First-principles data

Ce2H4Se (space group R-3m, No. 166); r2SCAN meta-GGA; band gap pressure coefficient: -29.2 meV/GPa; calculated volume deformation potential of the band gap aV: 2.09 eV; calculated hydrostatic deformation potential of the lowest direct gap (dE/d ln V): 2.75 eV; slope of ln(magnetic moment) vs. ln(volume): 0.08; bulk modulus: 71.8 GPa
FeV2O6 (space group C2/m); r2SCAN+U; band gap pressure coefficient: -39.5 meV/GPa; calculated hydrostatic deformation potential of the lowest direct gap (dE/d ln V): 0.65 eV